{"formula": "sapphire (Al2O3)", "case": "Si-on-O substitution (SiO), net charge +4, off-centre Si in the optimised geometry, akin to an interstitial with an adjacent vacancy", "xc": "PBEsol", "length of each of the 2 shortest Si–O contacts, counting neighbors of Si and of its unrelaxed position [angstrom]": 1.65, "k_stretch(Si–O) for the 2 nearest O neighbouring Si or its starting site [eV/Å²]": 24.1, "length of each of the 2 shortest Si–Al contacts, counting neighbors of Si and of its unrelaxed position [angstrom]": 2.72, "k_stretch(Si–Al) for the 2 nearest Al neighbouring Si or its starting site [eV/Å²]": 3.5, "interatomic distance between Si and the 3rd through 4th nearest of the aluminum atoms neighboring it or its unrelaxed position [angstrom]": 2.95, "longitudinal spring constant between silicon and its 3rd through 4th nearest aluminum atoms among the neighbors of its relaxed and initial positions [eV/Å²]": 3.5}